When PdAg2Y3Si2Ge [Amm2, no. 38] is calculated with PET-OMat-S (machine-learned potential), the energy of formation is -0.74 eV/atom.
We ran rVV10 on WSnS3Se [Pmm2] and found that its energy of formation is -0.36 eV/atom.
We ran DFT-r2SCAN on Al6Cu2Co2RhPdHf6 [P-6, no. 174] and found that its energy of formation is -0.63 eV/atom.
When Ag4Cu3Al [R3m] is calculated with DFT-PBEsol, the energy of formation is 0.05 eV/atom.
When Zr3W3C5 [Cm] is calculated with MACE-MPA-0 (machine-learned potential), the energy of formation is -0.50 eV/atom.
When Pt4NiCo3 [P1, no. 1] is calculated with DFT-PBEsol, the energy of formation is -0.06 eV/atom.
When inverse Heusler GaNiFe2 is calculated with DFT-r2SCAN, the energy of formation is -0.18 eV/atom.
When CuMn3O4 [Fmmm, no. 69] is calculated with WC (remark: doubtful: it includes the strain energy of another functional's geometry), the energy of formation is -1.29 eV/atom.
We ran PET-MAD-S 1.6 (machine-learned potential) on GaAl2In2P3S3 [Pmm2, no. 25] and found that its energy of formation is -0.72 eV/atom.
When Ti3Se2S3Te [P1, no. 1] is calculated with BEEF-vdW, the energy of formation is -1.16 eV/atom.
We ran DFT-r2SCAN on Ru8Nb3TaTi4 [R-3m, no. 166] and found that its energy of formation is -0.56 eV/atom.
When SnMg2SrSi [I4mm, no. 107] is calculated with DFT-PBEsol, the energy of formation is -0.40 eV/atom.
When CrInCs2I6 [Fm-3m, no. 225] is calculated with optPBE-vdW (remark: not the ground state; doubtful: it includes the strain energy of another functional's geometry), the energy of formation is -1.22 eV/atom.
When Mo4W2Ta [I4mm, no. 107] is calculated with PET-MAD-S 1.6 (machine-learned potential), the energy of formation is -0.05 eV/atom.
We ran DFT-HSE06 on Ag2GeSiTe4 [Fmm2] and found that its energy of formation is -0.09 eV/atom.
We ran DFT-r2SCAN on Co8Rh [I4/mmm, no. 139] and found that its energy of formation is -0.02 eV/atom.